First-principles data

[ωB97X-D3(BJ)] SnCl2 + SiH2Cl2 → Sn(SiHCl2)Cl + HCl (silylation, gas phase): Sn-Si distance (new bond in the first product) = 2.58 Å, Sn-Si Mayer bond order (new bond in the first product) = 0.89, Hirshfeld charge on the Sn in the first product = 0.34 e, H-Cl distance (new bond in the second product) = 1.28 Å, H-Cl Mayer bond order (new bond in the second product) = 0.99